Cu4 Lu3 Si4 in Immm (relaxed using the r2SCAN functional, a the shortest axis and c the longest) was studied in HSE06, where its ballistic conductance per unit area across the (111) plane equals 0.309 ×10¹⁵ S/m².